Simulation summary

crystal  space group  system  method  average volume per atom [Å^3/atom]
ordered CuIn0.5Ga0.5Te2  I-42m  +0.5% equibiaxial strain in (001)  N12  28.6
ordered SrS0.75Se0.25  Pm-3m  -  PBEsol  27.4